Within transition-state theory on ωB97M-V//r²SCAN+rVV10, the reaction O-H* + MoCl5 → O-MoCl4* + HCl on amorphous HfO₂ with 6.7 OH/nm² (1.19 nm² cell, gas at 10 Pa) (remark: r2SCAN+rVV10 missed its lab check on sticking probabilities; one patch of a glass that a learned potential made; other bonds change too; the saddle may be that of another motion; with estimated vibrations) is found to have a log10 of the reverse rate constant in s⁻¹ (250 °C) of 11.1.
Within transition-state theory on rev-vdW-DF2//r²SCAN+rVV10, the reaction Hf(NMe2)4 → C8H23HfN4* + H* (by C-H scission; Hf(NMe2)4 = tetrakis(dimethylamido)hafnium) at a full inhibitor layer of CF3COOH (bound by CF3COOH → C2O2F3* + ½ H2; 6.3 per nm²), less one molecule per cell, on clean ruthenium (0001) surface (1.57 nm² cell, gas at 10 Pa) (remark: not checked against measurements; with estimated vibrations) is found to have a log10 of the reverse rate constant in s⁻¹ (250 °C) of 0.8 and a log10 of the reaction probability per collision (250 °C) of -15.7.
The reaction Mo(NtBu)2(NMe2)2 → Mo(NtBu)2(NMe2)* + NMe2* (Mo(NtBu)2(NMe2)2 = bis(tert-butylimido)bis(dimethylamido)molybdenum) at a full inhibitor layer of ethanol (bound by EtOH → C2H5O* + ½ H2; 6.7 per nm²), less one molecule per cell, on clean tungsten (110) surface (1.48 nm² cell, gas at 10 Pa) was studied in transition-state theory on r²SCAN+rVV10 (remark: not checked against measurements; a product has no bond to the surface, and might desorb; its electronic state is in doubt; the reference layer relaxed to a lower form; with estimated vibrations), where its log10 of the reverse rate constant in s⁻¹ (250 °C) equals -0.8.
Within transition-state theory on optB88-vdW//r²SCAN+rVV10, the reaction RuO4 → RuO3* + O* at a full inhibitor layer of acetylacetone (enol) (bound by Hacac → C5H7O2* + ½ H2; 3.4 per nm²) on bare TiN(100) slab (1.78 nm² cell, gas at 10 Pa) (remark: not checked against measurements; each molecule is taken to wait as the bound ion; from a constrained structure, not a true saddle; the rate leaves out the wait in a deeper state, so may be far too fast; the top may be a constrained point on the way into the layer; with estimated vibrations) is found to have a log10 of the reverse rate constant in s⁻¹ (250 °C) of -8.4 and a log10 of the reaction probability per collision (250 °C) of -0.2.
Within transition-state theory on rev-vdW-DF2//r²SCAN+rVV10, the reaction Hf(NMe2)4 → C8H23HfN4* + H* (by C-H scission; Hf(NMe2)4 = tetrakis(dimethylamido)hafnium) at a full inhibitor layer of CF3COOH (bound by CF3COOH → C2O2F3* + ½ H2; 6.1 per nm²) on clean copper (111) surface (1.48 nm² cell, gas at 10 Pa) (remark: not checked against measurements; a higher saddle may lie on the way; a product has no bond to the surface, and might desorb; a surface atom is drawn up, over an unknown barrier; an unconfirmed saddle; the inhibitors move aside, over an unknown barrier; with estimated vibrations) is found to have a log10 of the reverse rate constant in s⁻¹ (250 °C) of -8.5.
Within transition-state theory on r²SCAN+rVV10, the reaction [C6H5N]H* + Mo(NtBu)2(NMe2)2 → [C6H5N]Mo(NtBu)2(NMe2)* + HNMe2 (Mo(NtBu)2(NMe2)2 = bis(tert-butylimido)bis(dimethylamido)molybdenum) at a full inhibitor layer of aniline (bound by aniline + OH* → C6H6N* + H2O; 4.5 per nm²), less one molecule per cell, on amorphous Al2O3 with 7.2 OH per nm² (1.11 nm² cell, gas at 10 Pa) (remark: not checked against measurements; one patch of a glass that a learned potential made; the slab has a lower form; with estimated vibrations) is found to have a log10 of the reverse rate constant in s⁻¹ (250 °C) of 9.2 and a log10 of the reaction probability per collision (250 °C) of -27.8.
Within transition-state theory on optB88-vdW//r²SCAN+rVV10, the reaction C5H13O2Si* + H2 → C5H14O2Si + H* at a full inhibitor layer of trimethoxy(propyl)silane (bound by Si(nPr)(OMe)3 + H* → SiC5H13O2* + CH4O; 2.8 per nm²) on amorphous SiO₂ with 4.1 OH/nm² (1.45 nm² cell, gas at 10 Pa) (remark: r2SCAN+rVV10 missed its lab check on layers' densities and losses; one patch of a glass that a learned potential made; the slab has a lower form) is found to have a log10 of the reverse rate constant in s⁻¹ (250 °C) of 3.2 and a log10 of the reaction probability per collision (250 °C) of -28.5.
The reaction Ru(tmm)(CO)3 → Ru(tmm)(CO)2* + CO* (Ru(tmm)(CO)3 = tricarbonyl(trimethylenemethane)ruthenium) at a full inhibitor layer of butanal (bound by butanal → C4H7O* + ½ H2; 5.9 per nm²), less one molecule per cell, on clean molybdenum (110) surface (1.54 nm² cell, gas at 10 Pa) was studied in transition-state theory on rev-vdW-DF2//r²SCAN+rVV10 (remark: not checked against measurements; a spectator ligand has slipped on or left its metal; from a constrained structure, not a true saddle; the inhibitors move aside, over an unknown barrier; the top may be a constrained point on the way into the layer; with estimated vibrations), where its log10 of the reverse rate constant in s⁻¹ (250 °C) equals -2.5.
Within transition-state theory on optB88-vdW//r²SCAN+rVV10, the reaction O-H* + Mo(NMe2)4 → O-Mo(NMe2)3* + HNMe2 (Mo(NMe2)4 = tetrakis(dimethylamido)molybdenum) on amorphous TiO₂ with 4.1 OH/nm² (1.46 nm² cell, gas at 10 Pa) (remark: r2SCAN+rVV10 missed its lab check on sticking probabilities; a lower path may exist; one patch of a glass that a learned potential made) is found to have a log10 of the reverse rate constant in s⁻¹ (250 °C) of 5.4 and a log10 of the reaction probability per collision (250 °C) of 0.0.
Within transition-state theory on rev-vdW-DF2//r²SCAN+rVV10, the reaction O-H* + HfCp(NMe2)3 → O-Hf(C5H5)(NMe2)2* + HNMe2 (HfCp(NMe2)3 = (cyclopentadienyl)tris(dimethylamido)hafnium) on hydroxylated m-ZrO₂(1̄11) with 4.5 bridging OH/nm² (1.33 nm² cell, gas at 10 Pa) (remark: this method missed its lab check on sticking probabilities; a lower, reacted state exists) is found to have a log10 of the reverse rate constant in s⁻¹ (250 °C) of -10.7 and a log10 of the reaction probability per collision (250 °C) of -2.4.
The reaction N-H* + Ru(EtCp)2 → N-Ru(EtCp)* + EtCpH (Ru(EtCp)2 = bis(ethylcyclopentadienyl)ruthenium) at a full inhibitor layer of HCOOH (bound by HCOOH + NH2* → CHO2* + NH3; 4.3 per nm²), less one molecule per cell, on a-Si₃N₄ surface bearing 4.3 NH₂ groups and 4.3 NH groups per nm² (1.16 nm² cell, gas at 10 Pa) was studied in transition-state theory on ωB97M-V//r²SCAN+rVV10 (remark: not checked against measurements; an unconfirmed saddle; its edge-sharing tetrahedra may be unusually reactive; one patch of a glass that a learned potential made; the slab has a lower form; with estimated vibrations), where its log10 of the reverse rate constant in s⁻¹ (250 °C) equals 2.7 and its log10 of the reaction probability per collision (250 °C) equals -26.0.